Computed values

formula, space group, functional, result
LGSe, Pna2₁, r²SCAN, mean on site force constant (Li) 43 N/m; mean on site force constant (Ga) 159 N/m; mean on site force constant (Se) 123 N/m
ScZrV₂O₆, P1, r2SCAN+U, mean on site force constant (Sc) 237 N/m; mean on site force constant (Zr) 318 N/m; mean on site force constant (V) 264 N/m; mean on site force constant (O) 193 N/m
HfNF, P2₁/c, r²SCAN, mean on site force constant (Hf) 366 N/m; mean on site force constant (N) 308 N/m; mean on site force constant (F) 94 N/m
rhombohedral boron carbide, -, r²SCAN, mean on site force constant (B) 379 N/m; mean on site force constant (C) 561 N/m
Ba2TeS, P63/mmc, r2SCAN+rVV10, mean on site force constant (Ba) 63 N/m; mean on site force constant (Te) 60 N/m; mean on site force constant (S) 53 N/m
manganese(II) hexacyanoferrate(II), P3̄1m, r²SCAN, mean on site force constant (Mn) 101 N/m; mean on site force constant (Fe) 631 N/m; mean on site force constant (C) 696 N/m; mean on site force constant (N) 597 N/m
Ba3Zr2S7, P42/mnm, r2SCAN+rVV10, mean on site force constant (Ba) 55 N/m; mean on site force constant (Zr) 178 N/m; mean on site force constant (S) 101 N/m
copper selenite, P2₁/c, r2SCAN+rVV10, mean on site force constant (Cu) 212 N/m; mean on site force constant (Se) 500 N/m; mean on site force constant (O) 229 N/m